DFT results

| crystal | symmetry | system | functional | result | measured |
|---|---|---|---|---|---|
| (101)-oriented Co₂ZrSi₂ surface | I4/mmm, no. 139 | top layer Co, then Si | DFT (r2SCAN) | work function 4.75 eV | - |
| (0001)-oriented 4H-germanium surface | P6₃/mmc, no. 194 | top layer Ge, then Ge, pattern: 2 of 2 that end so | DFT (r2SCAN) | work function 4.84 eV | Ge (Fd-3m): work function 4.8 eV (in vacuum) |
| (110)-oriented Pd₃As surface | I4̄, no. 82 | top layer 2 Pd, then PdAs | DFT (r2SCAN) | tensile surface stress averaged over directions 1.5 N/m | - |
| Sr2MnTe2F2 | P-4m2 | (201) surface, ending in Mn over Te, Sr, half a plane of F and Te, from the bulk band edges | hybrid DFT (HSE06) | ionization potential 4.41 eV | - |